Relaxed structures from a DFT study of the recoil ejection of HfCl from the surface of hydroxylated monoclinic HfO2(001), with 7.6 bridging OH per nm², then modified (OH replaced by Cl: 1.9 per nm²)

They can include metastable forms, forms that only their symmetry keeps from distorting, and reference structures, such as a clean host or a free molecule. Many lattices were held, and may come from another functional. Learned potentials proposed many of the starting structures, and made any amorphous part.

A slab (2 Cl, 14 H, 32 Hf and 70 O atoms), relaxed in r2SCAN with the first 36 atoms held:
118
Lattice="10.179 0 0 0 10.3684 0 0 0 26.1" pbc="T T F"
H 3.292 1.962 2
H 8.381 1.962 2.001
H 3.289 7.146 2
H 8.379 7.145 2
O 3.831 1.323 2.473
O 8.92 1.323 2.473
O 3.829 6.508 2.472
O 8.919 6.507 2.472
H 0.565 0.193 2.641
H 5.654 0.192 2.641
H 0.564 5.377 2.64
H 5.653 5.374 2.643
O 4.339 3.886 2.775
O 9.429 3.885 2.775
O 4.34 9.069 2.774
O 9.429 9.069 2.774
O 1.188 0.791 3.1
O 6.277 0.791 3.099
O 1.187 5.975 3.099
O 6.276 5.973 3.1
Hf 2.993 4.966 3.691
Hf 8.083 4.966 3.691
Hf 2.994 10.15 3.691
Hf 8.083 10.15 3.691
Hf 5.069 2.405 3.925
Hf 10.159 2.406 3.924
Hf 5.069 7.59 3.924
Hf 10.158 7.59 3.924
O 1.733 3.438 4.218
O 6.823 3.437 4.218
O 1.733 8.621 4.218
O 6.823 8.621 4.218
O 3.591 1.225 5.029
O 8.681 1.225 5.029
O 3.591 6.409 5.028
O 8.681 6.409 5.028
O 4.03 3.889 5.317
O 9.119 3.889 5.317
O 4.027 9.07 5.306
O 9.117 9.07 5.306
O 0.812 1.653 5.827
O 5.901 1.653 5.826
O 0.81 6.841 5.826
O 5.899 6.841 5.827
Hf 2.449 2.787 6.194
Hf 7.539 2.787 6.194
Hf 2.462 7.955 6.191
Hf 7.551 7.955 6.191
Hf 4.704 0.214 6.638
Hf 9.794 0.214 6.638
Hf 4.717 5.403 6.649
Hf 9.807 5.403 6.649
O 1.33 4.303 6.903
O 6.42 4.304 6.903
O 1.305 9.45 6.915
O 6.394 9.451 6.915
O 3.131 1.34 7.589
O 8.22 1.34 7.589
O 3.142 6.517 7.597
O 8.231 6.517 7.596
O 3.623 3.856 7.905
O 8.712 3.856 7.905
O 3.615 9.024 7.877
O 8.705 9.024 7.877
O 0.356 0.883 8.488
O 5.445 0.883 8.488
O 0.386 6.088 8.509
O 5.475 6.088 8.509
Hf 2.079 4.983 8.826
Hf 7.169 4.982 8.826
Hf 2.055 10.129 8.794
Hf 7.144 10.129 8.794
Hf 4.253 2.353 9.231
Hf 9.343 2.353 9.231
Hf 4.271 7.551 9.27
Hf 9.361 7.551 9.27
O 0.911 3.436 9.459
O 6 3.435 9.459
O 0.866 8.696 9.585
O 5.955 8.696 9.585
O 2.708 1.214 10.171
O 7.797 1.214 10.171
O 2.79 6.396 10.188
O 7.88 6.396 10.188
O 3.181 9.088 10.461
O 8.27 9.088 10.461
O 3.225 3.89 10.555
O 8.315 3.89 10.555
O 5.043 1.679 11.121
O 10.133 1.679 11.121
O 0 6.891 11.175
O 5.089 6.892 11.175
Hf 1.543 2.838 11.361
Hf 6.633 2.838 11.361
Hf 1.575 8.138 11.514
Hf 6.664 8.139 11.514
Hf 3.826 0.165 11.778
Hf 8.916 0.165 11.778
Hf 3.978 5.356 11.807
Hf 9.067 5.356 11.807
O 0.61 4.366 12.05
O 5.7 4.366 12.049
O 0.295 9.476 12.215
O 5.385 9.476 12.215
O 2.604 6.727 12.693
O 7.693 6.728 12.693
O 2.672 1.729 12.774
O 7.762 1.729 12.774
O 2.66 9.377 13.038
O 7.75 9.378 13.039
H 3.024 2.311 13.479
H 8.113 2.311 13.478
H 1.956 9.869 13.482
H 7.045 9.87 13.482
H 2.585 6.753 13.658
H 7.675 6.754 13.657
Cl 3.498 4.363 14.059
Cl 8.587 4.363 14.059
